DFT results

a calculation of effective masses (r2SCAN on HSE06's structure, without spin-orbit coupling) predicts that Ruddlesden-Popper Ba₂SnO₄ in I4/mmm has a direction-averaged hole mass of 2.19 m_e, an electron density-of-states effective mass of 0.40 m_e, a lightest principal electron mass of 0.40 m_e, an electron effective mass in the heaviest direction of 0.42 m_e, a CB to CB+1 separation ΔE at the CBM k-point of 1.29 eV and a hole DOS mass of 5.69 m_e. r2SCAN+rVV10, averaged at 300 K predicts that LiLuPdSn in F-43m has a direction-averaged hole mass of 0.24 m_e. r2SCAN, averaged at 300 K predicts that cubic Ba₂FeIO₆ in Fm3̄m has a direction-averaged hole mass of 0.32 m_e. r2SCAN, averaged at 300 K predicts that cubic CsAu in Fm3̄m has a direction-averaged hole mass of 0.85 m_e. r2SCAN+rVV10, averaged at 300 K gives trigonal In₃AsTe₂Br₂ in P3m1 a direction-averaged hole mass of 0.94 m_e. r2SCAN, averaged at 300 K predicts that orthorhombic LuAlGeO₅ in Pbam has a direction-averaged hole mass of 4.21 m_e. r2SCAN+rVV10, averaged at 300 K gives Rb2SeCl4 in P4/mmm a direction-averaged hole mass of 2.73 m_e. r2SCAN, averaged at 300 K predicts that tetragonal La₂ZnO₄ in I4/mmm has a direction-averaged hole mass of 0.74 m_e. a calculation of effective masses (r2SCAN on HSE06+D3's structure, without spin-orbit coupling) predicts that tetragonal Cu₃Ga₇S₁₂ in P4̄ has a direction-averaged hole mass of 1.25 m_e, an electron density-of-states effective mass of 0.23 m_e, a lightest principal electron mass of 0.24 m_e, an electron effective mass in the heaviest direction of 0.25 m_e, a CB to CB+1 separation ΔE at the CBM k-point of 0.83 eV and a hole DOS mass of 2.86 m_e. r2SCAN, averaged at 300 K gives monoclinic Tl₂PbZrS₄ in C2/c a direction-averaged hole mass of 0.41 m_e. r2SCAN, averaged at 300 K gives rhombohedral NaYS₂ in R3̄m a direction-averaged hole mass of 1.129 m_e. r2SCAN, averaged at 300 K predicts that cubic NaBiS₂ in Fd3̄m has a direction-averaged hole mass of 1.80 m_e. r2SCAN+rVV10, averaged at 300 K gives monoclinic RbMnS₂ in C2/c a direction-averaged hole mass of 3.24 m_e.